Computed values

compound  system  method  remark  result
reaction Ir(CH2CHCH2)* + H* → Ir* + CH3CHCH2* on Ir(211)  -  RPBE//rev-vdW-DF2  this method puts whole depositions too far uphill  reaction energy (each species adsorbed separately) 0.59 eV
reaction MoO2Br2* + B* → MoO2Br* + BBr* on the Mo(321) surface  -  RPBE//rev-vdW-DF2  this method puts whole depositions too far uphill  reaction energy (each species adsorbed separately) 0.37 eV
the reaction SiBr* + H* → HBr* + Si* on Si-terminated C54-TiSi2(111)  -  rev-vdW-DF2  not checked against measurements; the surface itself rearranges  reaction energy (each species adsorbed separately) 1.13 eV
W(110) with 3.5 F per nm² on its terrace  etch step *WO2F + *F → WO2F2(g) (the W is an adatom, and takes F from the terrace), 1.13 nm² cell  rev-vdW-DF2//r2SCAN+rVV10  not checked against measurements; other bonds change too  reaction energy (to the separated products) 3.84 eV; reaction energy (to the adsorbed products, before desorption) -0.05 eV; desorption energy of the gaseous product 3.89 eV
fluorinated silica glass (SiOF) at 7 at.% F (simulated as Si36F8O68)  reaction Si-F + H2 → Si-H + HF of one molecule with one Si-F bond, lowest value found among bonds of this type  r2SCAN on r2SCAN+rVV10 geometries  the same calculation in r2SCAN+rVV10 missed its lab check on reaction energies; the glass is a bond-switching model  reaction energy (from the free gas and the empty glass, with the by-product removed to the gas, negative if favourable) 1.38 eV
methylated amorphous SiO2 (a model of SiOCH), with 2.8 Si-CH3 and 1.4 OH per nm²  reaction APTES → C9H22NO3Si* + H* (by N-H scission, opening one of the surface's Si-O bonds; APTES = (3-aminopropyl)triethoxysilane), 1.45 nm² cell  HSE06-D3(BJ)//r2SCAN+rVV10  not checked against measurements; one patch of a glass that a learned potential made; the slab may have a lower form  reaction energy (from the separated reactants to the adsorbed products) -1.01 eV
the reaction NH3* → NH2* + H* on Ru(0001) precovered with 2.0 CH2CHCHCH2 per nm²  1.02 nm² cell  rev-vdW-DF2  not checked against measurements  reaction energy (each species adsorbed separately) -0.38 eV
SiCH3(a) → CH3(a) + Si(a) on the Co(0001) facet  -  optB88-vdW//rev-vdW-DF2  not checked against measurements  reaction energy (each species adsorbed separately) 0.61 eV
the reaction SiH3CH3* → CH3* + SiH3* on Si-terminated TiSi(210) (axes b < c < a)  -  optB88-vdW//rev-vdW-DF2  not checked against measurements  reaction energy (each species adsorbed separately) 0.44 eV
otherwise clean Si(001)-2x1 strained in plane by +3.0%  reaction SiH2* → SiH* + H* (decomposition of an adsorbed fragment; the group's H moves to a surface Si atom that is bonded to its site) bridging neighbouring atoms of two dimers in one row (Si and Si), cell cross-section 2.51 nm² parallel to the surface  r2SCAN+rVV10  not checked against measurements; a bare dimer is flat rather than buckled in some state; a structure isn't fully relaxed; its electronic state is in doubt; on this stretched face a flat dimer may be lower; the reference surface isn't in its lowest form  reaction energy (to the product, at the best site found) -0.44 eV
hydroxylated monoclinic ZrO2(-111) with 4.5 bridging OH/nm²  reaction O-H* + O-Zr(NEtMe)3* → (O)2Zr(NEtMe)2* + HNEtMe (later ligand exchange; following O-H* + Zr(NEtMe)4 → O-Zr(NEtMe)3* + HNEtMe; the grafted Zr is bonded to two O of the surface), cell cross-section 1.33 nm² parallel to the surface  rev-vdW-DF2//r2SCAN+rVV10  not checked against measurements  reaction energy (to the separated products, at the best site found) 0.60 eV; reaction energy (to the adsorbed products, before desorption) 0.45 eV
cyclo[CCH(O)CHCHCHCH]* → cyclo[CCCH(O)CHCHCH]* + H* on Rh(211)  -  RPBE//rev-vdW-DF2  not checked against measurements  reaction energy (each species adsorbed separately) -0.17 eV
4H-SiC(000-1), otherwise H-terminated  reaction C2H5* → H* + C2H4(g) (β-hydride elimination; the group's β H atom goes to the C atom that bore the alkyl) at two neighbouring top atoms (C-C2H5 and C-H), cell cross-section 0.98 nm² parallel to the surface  HSE06-D3(BJ)//r2SCAN+rVV10  not checked against measurements  reaction energy (to the separated products) 1.04 eV; reaction energy (to the adsorbed products, before desorption) 0.82 eV; desorption energy of the gaseous product 0.22 eV
TiN(100) surface, no adsorbates or surface termination groups  reaction RuO4 → RuO3* + O* (dissociative adsorption), cell cross-section 1.16 nm² parallel to the surface  rev-vdW-DF2//r2SCAN+rVV10  not checked against measurements; other bonds change too  reaction energy (from the separated reactants to the product) -6.37 eV
reaction Ir(cyclo[C(CHCH3)CHCHCHCH])(cod)* → Ir(cod)* + cyclo[C(CHCH3)CHCHCHCH]* on Al/Ir-terminated IrAl(110)  cod: 1,5-cyclooctadiene  r2SCAN+rVV10//rev-vdW-DF2  this method puts whole depositions too far uphill  reaction energy (each species adsorbed separately) -1.06 eV
bare monoclinic HfO2(-111)  etch step *Hf + *OH + HCl(g) → *Hf-Cl + H2O(g) (HCl turning OH into H2O; once the site has reacted with 1 HCl), 1.31 nm² cell  r2SCAN+rVV10  not checked against measurements; other bonds change too  reaction energy (from the separated reactants to the separated products) -0.17 eV; desorption energy of the gaseous product 0.73 eV